Simulation summary

HSE06 hybrid DFT predicts that Si2Te (space group Cmcm, no. 63) has a density of states N(E) averaged over approximately EF ± 0.2 eV of 0.027 states/eV per atom. rVV10 gives a neutral Mo-on-Ta antisite (site 2 of 2) in ZrTa2MoS8 (space group Pmm2) (24-atom cell, from the pure elements) a formation energy of 0.71 eV. DFT-LDA predicts that Rb2K2OBr2 (space group I4/mmm, no. 139) has a stiffness matrix element C33 of 42.56 GPa, a stiffness matrix element C44 of 4.03 GPa, a Poisson's ratio (Voigt–Reuss–Hill average) of 0.311, an aggregate compressional wave velocity VP of 3.224 km s⁻¹, a speed of sound (shear waves, polycrystal) of 1.687 km s⁻¹ and a Debye temperature from elastic constants of 180.6 K. PBEsol+DMFT gives a (100) slab of Rh6CoPt2 (film thickness ~11 Å, plane indexed on the ordered lattice, Ru replacing the outermost Rh atoms) a computed E_gap of 0.00 eV. r2SCAN+SOC gives Y5Ir3 (space group P63/mcm, no. 193) a density of states N(E) averaged over approximately EF ± 0.4 eV of 0.661 states/eV per atom. HSE06 hybrid DFT gives oxygen-site nitrogen in K2LaO6I (space group Fm-3m, no. 225) (N doping level: 16.7%) a computed widest gap in the density of states around EF of 2.005 eV, a computed occupied-unoccupied gap of 0.000 eV, a net spin magnetic moment per cell of 1 μ_B and a max. atomic spin moment ms of 0.731 μ_B. DFT (PBEsol) gives lanthanum-site calcium in MgLaPd2Ga (space group I-4m2, no. 119) (1-in-5 replacement) a substitution energy of 0.35 eV. PET-OMat-S (machine-learned potential) gives Ti5Ta (space group P-62m, no. 189) an enthalpy of formation of 0.05 eV/atom. r2SCAN+D3(BJ) predicts that neutral sulfur on the selenium site (site 7 of 7) in ordered VPtS0.5Se3.5 (space group Pm, no. 6) (24 atoms/cell) has a density of states N(E) averaged over approximately EF ± 0.4 eV of 0.254 states/eV per atom, a spin polarization near EF of 60.86 %, a net spin magnetic moment per cell of 3.999 μ_B and a max. atomic spin moment ms of 1.384 μ_B. r2SCAN meta-GGA predicts that NaAuPbTe2 (space group P-1) has an a-axis length of 4.986 Å, a length of lattice vector b of 7.941 Å and a cell length c of 8.337 Å. HISS gives the (0 1 0) face of Cu2HgSiSSe3 (space group Cm, no. 8) (12.0 Å thick layer) a valence band maximum below the vacuum level of 6.52 eV. DFT (PBEsol) predicts that Mn2Pd3AgAu5 (space group Cm) has an enthalpy of formation of -0.13 eV/atom. SG4 predicts that the (0 0 1) face of ordered CaIrGa0.5Al0.5 (space group C2/c, no. 15) (6.2 Å thick layer) has a density of states N(E) averaged over approximately EF ± 0.2 eV of 0.516 states/eV per atom. PBEsol+SOC gives a (0001) slab of Pt3Au2 (~12 Å thick ({111} of the parent cubic lattice), outermost Pt replaced by Ni) a work function φ of 4.99 eV. DFT (PBEsol) predicts that neutral platinum on the nickel site (site 2 of 3) in CoPt6Ni5 (space group P4/mmm, no. 123) (48-atom cell, chemical potentials of the pure elements) has a formation energy of 0.26 eV. HSE06 hybrid DFT gives the (010) surface of Be2CdSe3 (space group Fdd2) (11.6 Å film) a valence band maximum below the vacuum level of 6.23 eV. r2SCAN meta-GGA predicts that a neutral gallium self-interstitial in ordered In0.75Ga0.25N (space group I-42m, no. 121) (32-atom cell, chemical potentials of the pure elements) has a formation energy of 5.61 eV. EAM (force field) predicts that Fe2CoNi2 (space group R-3m, no. 166) has a softest optical mode frequency at q = 0 (negative if unstable) of 69.04 1/cm. r2SCAN meta-GGA predicts that selenium-site arsenic (site 2 of 2) in Ca5MnSe6 (space group C2/m, no. 12) (1-in-18 replacement) has a net spin magnetic moment per cell of 14 μ_B and a max. atomic spin moment ms of 4.629 μ_B. r2SCAN+SOC predicts that the (1 1 1) face of CuSn2 (space group Fm-3m, no. 225) (11.1 Å thick layer) has a work function φ of 4.24 eV. r2SCAN meta-GGA gives WRu2Si (space group P4/mmm, no. 123) a density of states N(E) averaged over approximately EF ± 0.2 eV of 0.502 states/eV per atom and a Fermi-surface average of vF of 5.775 10⁵ m/s. PBEsol+DMFT gives Fe4CoNi11 (space group P4/mmm, no. 123) a maximum long-time d-shell magnetic moment in the paramagnetic phase of 2.499 μ_B and a maximum instantaneous local moment of a d shell of 2.726 μ_B. DFT (PBEsol) predicts that a neutral Sc-on-Ag antisite in Sc2Pd2Ag (space group P4/mbm) (30-atom cell) has a density of states N(E) averaged over approximately EF ± 0.4 eV of 0.708 states/eV per atom. DFT (PBEsol) gives Zr6RuTeSe (space group P-6, no. 174) a bulk modulus of 129 GPa. r2SCAN meta-GGA predicts that the (100) surface of PdZn3 (space group I4/mmm) (7.4 Å film) has a density of states N(E) averaged over approximately EF ± 0.2 eV of 0.276 states/eV per atom. MACE-MPA-0+D3(BJ) (machine-learned potential) gives Ca4Bi2AsPO12 (space group Cm, no. 8) an enthalpy of formation of -2.57 eV/atom. optPBE-vdW predicts that hafnium-site titanium (14-fold site) in Hf4O (space group Pm-3m, no. 221) (1-in-32 replacement) has a density of states N(E) averaged over approximately EF ± 0.4 eV of 0.774 states/eV per atom. r2SCAN meta-GGA predicts that a neutral vacant germanium site (site 1 of 5) in ordered Ge1.25Si1.75C (space group P1, no. 1) (32 atoms/cell) has a density of states N(E) averaged over approximately EF ± 0.4 eV of 0.161 states/eV per atom. DFT (PBEsol) gives Ti6Co7 (space group R-3m, no. 166) a speed of sound (shear waves, polycrystal) of 3.421 km s⁻¹ and a Debye temperature from elastic constants of 491.3 K. DFT (PBEsol) predicts that a neutral vacant silicon site in Ti2VSi2Ge (space group Cmmm, no. 65) (36 atoms/cell) has a density of states N(E) averaged over approximately EF ± 0.4 eV of 0.718 states/eV per atom. r2SCAN meta-GGA gives Cu3Ag6Pd3Sn4 (space group Cm) an enthalpy of formation of -0.07 eV/atom. MN15 predicts that Sc3VO7 (space group C2221, no. 20) has a computed widest gap in the density of states around EF of 4.809 eV and a computed occupied-unoccupied gap of 4.809 eV.